Task: estimate the PBEsol at r2SCAN's lattice result for F in an interstitial position (F<sub>i</sub>) in quartz (SiO<sub>2</sub>) (space group P3<sub>2</sub>21) (C1 geometry, q = 0).
Answer: F–Si bond length at the defect 1.683 angstrom

Task: estimate the r²SCAN result for a complex of a substitutional S impurity and F in an interstitial position (S<sub>Si</sub>–F<sub>i</sub>) in Si (C1 geometry, q = +1).
Answer: F–Si bond length at the defect (64-site supercell, single k-point) 1.619 angstrom, average distance between the defect S and its 3 neighbouring Si atoms in a supercell of 64 lattice sites sampled at a single k-point 2.297 angstrom and net integrated spin magnetization 0 Bohr magnetons

Task: estimate the HSE06 at r2SCAN's lattice result for a complex of F incorporated on the C sublattice and the C vacancy (F<sub>C</sub>–V<sub>C</sub>) in 4H-SiC (4H host, C1-symmetric defect of net charge -1).
Answer: F–Si bond length at the defect 1.613 angstrom